{"formula": "diamond cubic Si", "sg": "Fd-3m", "case": "Ti on Si's site, charge -1, spin 1/2, about D2d symmetry, nucleus: Si with 4 Si at 2.34 to 2.36 Å, 5.98 Å from the atom with the most spin, mean of 8 alike", "xc": "DD-PBE0 on HSE06 geometries", "remark": "sensitive to the k-mesh; the isotropic part lacks core polarization", "isotropic hyperfine constant a(²⁹Si) [MHz]": 1.67, "axial spin-dipolar term b of the ²⁹Si A-tensor (A∥ = a_iso + 2b) [MHz]": -0.29}